DFT results

Formula & Theory & Remark & Energy of the proposed path's top above the adsorbed reactant [eV] & Energy of the proposed path's top relative to the gas-phase reactant [eV] \\
\hline
decomposition of SiH2Br2* into SiHBr2* and H* over the Mo/Si-terminated (110) facet of MoSi2 in its tetragonal phase & r²SCAN+rVV10//rev-vdW-DF2 & the same calculation in rev-vdW-DF2 missed its lab check; it probably has a faster way to split; no saddle was found on the path & 0.00 & -2.05 \\